Simulation summary

crystal, system, theory, remark, result
IrCl2* + H* → IrCl* + HCl* on Ir(111), -, harmonic transition-state theory on RPBE//rev-vdW-DF2, a bond is so stretched that an adsorbate may be little more than its pieces, "200 °C forward rate constant per site at unit coverages, log10(k/s⁻¹) 5.1; 300 °C forward rate constant per site at unit coverages, log10(k/s⁻¹) 6.5; 400 °C forward rate constant per site at unit coverages, log10(k/s⁻¹) 7.6"
decomposition of surface-bound CH3CH(CH3)OH to surface-bound CH3CH(CH3)O and hydrogen adatom on Rh(111), -, harmonic transition-state theory on r²SCAN+rVV10//rev-vdW-DF2, the same calculation in rev-vdW-DF2 missed its lab check on barriers; the slab's lower magnetic state isn't used, "base-10 logarithm of the forward reaction rate constant in s⁻¹ at 200 °C 6.2; base-10 logarithm of the forward reaction rate constant in s⁻¹ at 300 °C 7.4; base-10 logarithm of the forward reaction rate constant in s⁻¹ at 400 °C 8.2; log10 of the site-normalized backward rate constant in s⁻¹ at unit coverages, 300 °C 3.3; log10 of the reactive sticking coefficient at 300 °C -0.6"
reaction AlH3(N(CH3)3)* → AlH3* + N(CH3)3* on Al/Ni-terminated NiAl(110) precovered with 1.8 (Cp) per nm², 1.64 nm² cell, harmonic transition-state theory on rev-vdW-DF2, "this method missed its lab check on clean surfaces' barriers; only an estimate, as no saddle converged; may be too fast, as any rise to the separated fragments isn't counted", "base-10 logarithm of the forward reaction rate constant in s⁻¹ at 200 °C 5.4; base-10 logarithm of the forward reaction rate constant in s⁻¹ at 300 °C 6.9; base-10 logarithm of the forward reaction rate constant in s⁻¹ at 400 °C 8.0; log10(reaction probability per collision from the gas) at 300 °C, site blocking by the layer ignored 0.0"
Rh(C2H5)Cl2* + H* → RhCl2* + C2H6* on RhAl(110) (Al/Rh termination), -, harmonic transition-state theory on r²SCAN+rVV10//rev-vdW-DF2, the same calculation in rev-vdW-DF2 missed its lab check on barriers, "200 °C forward rate constant per site at unit coverages, log10(k/s⁻¹) 4.7; 300 °C forward rate constant per site at unit coverages, log10(k/s⁻¹) 6.3; 400 °C forward rate constant per site at unit coverages, log10(k/s⁻¹) 7.4; log10 of the site-normalized backward rate constant in s⁻¹ at unit coverages, 300 °C 2.7"
reaction Ti(N(CH3)2)2Cl* + Al(CH3)3Cl* → Ti(N(CH3)2)2(CH3)Cl* + Al(CH3)2Cl* on Al-terminated Al3Ti(110), -, harmonic transition-state theory on RPBE//rev-vdW-DF2, -, "200 °C forward rate constant per site at unit coverages, log10(k/s⁻¹) -3.9; 300 °C forward rate constant per site at unit coverages, log10(k/s⁻¹) -1.2; 400 °C forward rate constant per site at unit coverages, log10(k/s⁻¹) 0.7"
reaction Ru(Me-amd)2(CO)2* + O* → Ru(CH3NC(CH3)NCH2)(Me-amd)(CO)2* + OH* on Ru(0001), "Me-amd: N,N'-dimethylacetamidinate", harmonic transition-state theory on r²SCAN+rVV10//rev-vdW-DF2, the same calculation in rev-vdW-DF2 missed its lab check on barriers, "200 °C forward rate constant per site at unit coverages, log10(k/s⁻¹) -3.1; 300 °C forward rate constant per site at unit coverages, log10(k/s⁻¹) -0.2; 400 °C forward rate constant per site at unit coverages, log10(k/s⁻¹) 1.8; log10 of the site-normalized backward rate constant in s⁻¹ at unit coverages, 300 °C -7.1"
decomposition of surface-bound MoOBr3 to surface-bound MoBr3 and oxygen adatom on Mo(110), -, harmonic transition-state theory on RPBE//rev-vdW-DF2, a reactant or product has no intact minimum; further bonds break past the saddle, base-10 logarithm of the forward reaction rate constant in s⁻¹ at 200 °C 5.8; base-10 logarithm of the forward reaction rate constant in s⁻¹ at 300 °C 7.0; base-10 logarithm of the forward reaction rate constant in s⁻¹ at 400 °C 7.8
"Br atom transfer from adsorbed SiH2Br2 to the Si-terminated NbSi2(10-12) surface, leaving SiH2Br*", -, harmonic transition-state theory on r²SCAN+rVV10//rev-vdW-DF2, the same calculation in rev-vdW-DF2 missed its lab check on barriers; it probably has a faster way to split, "base-10 logarithm of the forward reaction rate constant in s⁻¹ at 200 °C 11.5; base-10 logarithm of the forward reaction rate constant in s⁻¹ at 300 °C 11.7; base-10 logarithm of the forward reaction rate constant in s⁻¹ at 400 °C 11.8; log10 of the site-normalized backward rate constant in s⁻¹ at unit coverages, 300 °C 3.7; log10 of the reactive sticking coefficient at 300 °C 0.0"
reaction W((CH3)3CN)(N(CH3)2)* → W(N(CH3)2)* + (CH3)3CN* on Si-terminated tetragonal WSi2(112), -, harmonic transition-state theory on RPBE//rev-vdW-DF2, -, "base-10 logarithm of the forward reaction rate constant in s⁻¹ at 200 °C -8.4; base-10 logarithm of the forward reaction rate constant in s⁻¹ at 300 °C -4.8; base-10 logarithm of the forward reaction rate constant in s⁻¹ at 400 °C -2.3; log10 of the site-normalized backward rate constant in s⁻¹ at unit coverages, 300 °C -2.0"
the reaction Ni(cyclo[C(CHCH3)CHCHCHCH])* → Ni* + cyclo[C(CHCH3)CHCHCHCH]* on Ni/Si-terminated NiSi(111), -, harmonic transition-state theory on optB88-vdW//rev-vdW-DF2, the same calculation in rev-vdW-DF2 missed its lab check on barriers; the saddle has no imaginary mode on a rigid slab; the surface itself rearranges; the saddle is mainly another motion than the bond's breaking, "base-10 logarithm of the forward reaction rate constant in s⁻¹ at 200 °C 2.0; base-10 logarithm of the forward reaction rate constant in s⁻¹ at 300 °C 3.8; base-10 logarithm of the forward reaction rate constant in s⁻¹ at 400 °C 5.1; log10 of the site-normalized backward rate constant in s⁻¹ at unit coverages, 300 °C 7.6"
dissociation of adsorbed SiCl2N(C(CH3)(NCH(CH3)2))(CH(CH3)2) into adsorbed iPr-amd and adsorbed SiCl2 on Co/Si-terminated CoSi2(110), "iPr-amd: N,N'-diisopropylacetamidinate", harmonic transition-state theory on optB88-vdW//rev-vdW-DF2, the same calculation in rev-vdW-DF2 missed its lab check on barriers, "base-10 logarithm of the forward reaction rate constant in s⁻¹ at 200 °C 10.4; base-10 logarithm of the forward reaction rate constant in s⁻¹ at 300 °C 10.9; base-10 logarithm of the forward reaction rate constant in s⁻¹ at 400 °C 11.3; log10 of the site-normalized backward rate constant in s⁻¹ at unit coverages, 300 °C 5.6"
reaction CH* → C* + H* on Si/Ti-terminated C54-TiSi2(131) (axes a < b < c), -, harmonic transition-state theory on RPBE//rev-vdW-DF2, -, base-10 logarithm of the forward reaction rate constant in s⁻¹ at 200 °C -2.3; base-10 logarithm of the forward reaction rate constant in s⁻¹ at 300 °C 0.4; base-10 logarithm of the forward reaction rate constant in s⁻¹ at 400 °C 2.3
"H atom transfer from adsorbed AlHI to the Al-terminated Al3Ta(110) surface, leaving AlI*", -, harmonic transition-state theory on optB88-vdW//rev-vdW-DF2, the same calculation in rev-vdW-DF2 missed its lab check on barriers, base-10 logarithm of the forward reaction rate constant in s⁻¹ at 200 °C 7.4; base-10 logarithm of the forward reaction rate constant in s⁻¹ at 300 °C 8.4; base-10 logarithm of the forward reaction rate constant in s⁻¹ at 400 °C 9.2
the reaction Hf(NH3)* → Hf(NH2)* + H* on Hf/N-terminated HfN(100), -, harmonic transition-state theory on RPBE//rev-vdW-DF2, "the program warned about an electronic state; the barrier may be too low, as DFT didn't follow the whole path", "base-10 logarithm of the forward reaction rate constant in s⁻¹ at 200 °C 10.1; base-10 logarithm of the forward reaction rate constant in s⁻¹ at 300 °C 10.5; base-10 logarithm of the forward reaction rate constant in s⁻¹ at 400 °C 10.7; log10 of the site-normalized backward rate constant in s⁻¹ at unit coverages, 300 °C -0.4"
reaction RuCl4* + AlCl3* → AlCl4* + RuCl3* on the Al-terminated RuAl(100) surface, -, harmonic transition-state theory on optB88-vdW//rev-vdW-DF2, "the same calculation in rev-vdW-DF2 missed its lab check on barriers; close to its periodic image, so may depend on the cell's size", "200 °C forward rate constant per site at unit coverages, log10(k/s⁻¹) 1.1; 300 °C forward rate constant per site at unit coverages, log10(k/s⁻¹) 3.1; 400 °C forward rate constant per site at unit coverages, log10(k/s⁻¹) 4.5"
decomposition of adsorbed SiH2N(C(CH3)(NCH3))(CH3) to adsorbed SiHN(C(CH3)(NCH3))(CH3) and adsorbed H over Cu(111), -, harmonic transition-state theory on RPBE//rev-vdW-DF2, -, "base-10 logarithm of the forward reaction rate constant in s⁻¹ at 200 °C 8.0; base-10 logarithm of the forward reaction rate constant in s⁻¹ at 300 °C 8.9; base-10 logarithm of the forward reaction rate constant in s⁻¹ at 400 °C 9.6; log10 of the site-normalized backward rate constant in s⁻¹ at unit coverages, 300 °C 10.5"
"cleavage of nitrogen from surface-bound CCN, with C2 and N both staying adsorbed, on θ-CuAl2(001) terminated by aluminum", -, harmonic transition-state theory on rev-vdW-DF2, this method missed its lab check on barriers, "base-10 logarithm of the forward reaction rate constant in s⁻¹ at 200 °C -5.6; base-10 logarithm of the forward reaction rate constant in s⁻¹ at 300 °C -2.4; base-10 logarithm of the forward reaction rate constant in s⁻¹ at 400 °C -0.1; log10 of the site-normalized backward rate constant in s⁻¹ at unit coverages, 300 °C -3.6"
the reaction Ti(C6H6)* → Ti* + C6H6* on Si-terminated TiSi(210) (axes b < c < a), -, harmonic transition-state theory on RPBE//rev-vdW-DF2, no saddle was found on the path, "base-10 logarithm of the forward reaction rate constant in s⁻¹ at 200 °C -1.8; base-10 logarithm of the forward reaction rate constant in s⁻¹ at 300 °C 1.2; base-10 logarithm of the forward reaction rate constant in s⁻¹ at 400 °C 3.3; log10 of the site-normalized backward rate constant in s⁻¹ at unit coverages, 300 °C 13.0"
"Cl atom transfer from adsorbed SiH2Cl to the Si-terminated Mo5Si3(110) surface, leaving SiH2*", -, harmonic transition-state theory on rev-vdW-DF2, this method missed its lab check on barriers, "base-10 logarithm of the forward reaction rate constant in s⁻¹ at 200 °C 3.5; base-10 logarithm of the forward reaction rate constant in s⁻¹ at 300 °C 5.2; base-10 logarithm of the forward reaction rate constant in s⁻¹ at 400 °C 6.4; log10 of the site-normalized backward rate constant in s⁻¹ at unit coverages, 300 °C 3.8"
decomposition of adsorbed CHCN to adsorbed CH and adsorbed CN on N/Ti-terminated TiN(100), -, harmonic transition-state theory on RPBE//rev-vdW-DF2, -, "base-10 logarithm of the forward reaction rate constant in s⁻¹ at 200 °C -9.0; base-10 logarithm of the forward reaction rate constant in s⁻¹ at 300 °C -5.1; base-10 logarithm of the forward reaction rate constant in s⁻¹ at 400 °C -2.3; log10 of the site-normalized backward rate constant in s⁻¹ at unit coverages, 300 °C 5.7"
the reaction CHNH* → CNH* + H* on Ni-terminated δ-Ni2Si(100) (axes b < a < c), -, harmonic transition-state theory on optB88-vdW//rev-vdW-DF2, the same calculation in rev-vdW-DF2 missed its lab check on barriers, "base-10 logarithm of the forward reaction rate constant in s⁻¹ at 200 °C 4.0; base-10 logarithm of the forward reaction rate constant in s⁻¹ at 300 °C 5.8; base-10 logarithm of the forward reaction rate constant in s⁻¹ at 400 °C 7.1; log10 of the site-normalized backward rate constant in s⁻¹ at unit coverages, 300 °C 7.4"
BBB(ads) → B2(ads) + B(ads) on Al3Sc(111) with mixed Al/Sc termination, -, harmonic transition-state theory on optB88-vdW//rev-vdW-DF2, the same calculation in rev-vdW-DF2 missed its lab check on barriers; the surface itself rearranges, base-10 logarithm of the forward reaction rate constant in s⁻¹ at 200 °C 3.8; base-10 logarithm of the forward reaction rate constant in s⁻¹ at 300 °C 5.4; base-10 logarithm of the forward reaction rate constant in s⁻¹ at 400 °C 6.6
reaction MoH* + H* → Mo* + H2* on Mo/N-terminated β-Mo2N(001), -, harmonic transition-state theory on RPBE//rev-vdW-DF2, "only an estimate, as no saddle converged", "200 °C forward rate constant per site at unit coverages, log10(k/s⁻¹) 2.3; 300 °C forward rate constant per site at unit coverages, log10(k/s⁻¹) 4.2; 400 °C forward rate constant per site at unit coverages, log10(k/s⁻¹) 5.5; log10 of the site-normalized backward rate constant in s⁻¹ at unit coverages, 300 °C 9.2"
formation of CH3C(O)CHC(CH2)O* + OH* from acac* + O* on the Co(0001) facet, acac: acetylacetonate, harmonic transition-state theory on RPBE//rev-vdW-DF2, "the barrier may be too low, as DFT didn't follow the whole path", "200 °C forward rate constant per site at unit coverages, log10(k/s⁻¹) 2.6; 300 °C forward rate constant per site at unit coverages, log10(k/s⁻¹) 4.5; 400 °C forward rate constant per site at unit coverages, log10(k/s⁻¹) 5.8; log10 of the site-normalized backward rate constant in s⁻¹ at unit coverages, 300 °C 7.5"